Within B3LYP, ScCu32Sr15O31N (Pmm2, no. 25) is found to have a magnetic moment per atom of 0.0 μ_B/atom.
LaSi2N3Cl2 (R32, no. 155) was studied in r²SCAN, where its magnetic moment per atom equals 0.0 μ_B/atom.
Within r²SCAN, Ca5Zn7Mo6O30 (P1) is found to have a magnetic moment per atom of 0.0 μ_B/atom.
GaCr8Te16 (gallium chromium telluride) (P-3m1, no. 164) was studied in r2SCAN+rVV10, where its magnetic moment per atom equals 0.0 μ_B/atom.
Within r²SCAN, UReB4 (uranium rhenium boride) (P-6, no. 174) (remark: the magnetic order is undecided) is found to have a magnetic moment per atom of 0.0 μ_B/atom.
MnTa3O6 (manganese tantalum oxide) (P6322, no. 182) was studied in r²SCAN, where its magnetic moment per atom equals 0.5 μ_B/atom.
Within r2SCAN+rVV10, CaAg2Te2 (calcium silver telluride) (P-3m1, no. 164) is found to have a magnetic moment per atom of 0.0 μ_B/atom.
Ag2CaSiSe4 (I222, no. 23) was studied in r2SCAN+rVV10, where its magnetic moment per atom equals 0.0 μ_B/atom.
Cs2HgSiTe4 (C2) was studied in r2SCAN+rVV10, where its magnetic moment per atom equals 0.0 μ_B/atom.
AgCdF3 (silver cadmium fluoride) (Pnma, no. 62) was studied in r²SCAN, where its magnetic moment per atom equals 0.0 μ_B/atom.
Within r²SCAN, KGd2H2S2 (I4/mmm) (remark: the magnetic order is undecided) is found to have a magnetic moment per atom of 0.0 μ_B/atom.
Within r²SCAN, intermetallic RuIr2Ga4Sn (Pnn2, no. 34) is found to have a magnetic moment per atom of 0.0 μ_B/atom.
Within r²SCAN, intermetallic WRu (C2/m, no. 12) is found to have a magnetic moment per atom of 0.0 μ_B/atom.
ScP (scandium phosphide) (F-43m, no. 216) was studied in r²SCAN, where its magnetic moment per atom equals 0.0 μ_B/atom.
Bi4Sr9Ba3I4Br8 (P4/mmm, no. 123) was studied in HSE06, where its magnetic moment per atom equals 0.0 μ_B/atom.
Within r2SCAN+U, CoAsO4 (P3121, no. 152) is found to have a magnetic moment per atom of 0.0 μ_B/atom.
GeNb3N4 (R-3m, no. 166) was studied in r²SCAN, where its magnetic moment per atom equals 0.0 μ_B/atom.
Rb2Ca8Si3As2 (R-3m) was studied in r²SCAN, where its magnetic moment per atom equals 0.0 μ_B/atom.
Within r2SCAN+U, Sc2Mo3O12 (Pbcn) is found to have a magnetic moment per atom of 0.0 μ_B/atom.
CsTmCdTe3 (Cmcm) was studied in r2SCAN+rVV10 (remark: 4f moments left out), where its magnetic moment per atom equals 0.0 μ_B/atom.
Sc4Te4Se (C2/m) was studied in r2SCAN+rVV10, where its magnetic moment per atom equals 0.0 μ_B/atom.
NbAl (Cmmm) was studied in r²SCAN, where its magnetic moment per atom equals 0.0 μ_B/atom.
Within r²SCAN, Ni27Bi15S16 (nickel bismuth sulfide) (P1, no. 1) is found to have a magnetic moment per atom of 0.0 μ_B/atom.
willemite-type Zn2GeO4 was studied in r²SCAN, where its magnetic moment per atom equals 0.0 μ_B/atom.